First-principles data

crystal	case	method	lowest Wiberg bond order from Ce to the ligand's sulfuryl O	highest Wiberg bond order from Ce to the ligand's sulfuryl O	lowest Wiberg index between cerium and an aqua ligand	largest Ce–O(water) Wiberg bond index
[Ce(SO$_4$)$_2$(H$_2$O)$_6$]⁻ dissolved in water	tricapped trigonal prismatic, doublet, ligand bound by 3 sulfuryl O; ligand, in any protonation state: sulfate	ωB97M-V/SMD//B3LYP-D4 with no outer waters	0.33	0.43	0.26	0.31